First-principles data

We ran vdW-DF2 on Mg2HgSn (space group Fm-3m) and found that its isotropic aggregate VP is 2.690 km/s, its transverse sound velocity vt of the polycrystalline aggregate is 1.175 km/s and its Debye temperature from elastic wave velocities is 134.7 K.